Computed values

[r2SCAN+rVV10] CaY2P [R-3m]: calculated bandgap = 0.00 eV
[HSE06] BaLaAlTe4 [P21/m]: calculated bandgap = 1.25 eV
[r²SCAN] Rb3AmF8 [I4/mmm]: calculated bandgap = 0.97 eV
[r²SCAN] Sr2Rh2Sn [C2/c]: calculated bandgap = 0.00 eV
[r²SCAN] KNa3Au2As2 [Pm]: calculated bandgap = 0.72 eV
[HSE06] Rb3CeY2Te6 [C2/m]: calculated bandgap = 2.07 eV
[r²SCAN] Cu2PdSi [I-4m2]: calculated bandgap = 0.00 eV
[HSE06] CuRhF6 [R-3]: calculated bandgap = 1.09 eV
[r2SCAN+rVV10] C28H26CuN4O6 [P-1]: calculated bandgap = 1.81 eV
[HSE06] Tl3CrSn2Te6 [C2/m]: calculated bandgap = 0.00 eV
[HSE06] BaRu2O6 [Pbam]: calculated bandgap = 1.68 eV
[HSE06] La4MnSi3O13 [P63]: calculated bandgap = 5.55 eV
[r2SCAN+U+rVV10] BiCu3O2(SeO3)2Cl francisite: calculated bandgap = 1.83 eV
[HSE06] Cr3TeBr7 [P3m1]: calculated bandgap = 2.29 eV
[r²SCAN] Ca3AgSn2 [Pnma]: calculated bandgap = 0.00 eV
[r²SCAN] Hf5CN4 [I4/m]: calculated bandgap = 0.00 eV